| crystal | space group | functional | theoretical lowest direct band-gap energy E_dir [eV] |
|---|---|---|---|
| K2LiScI2Br4 | I4/m | DD-r²SCANH | 5.450 |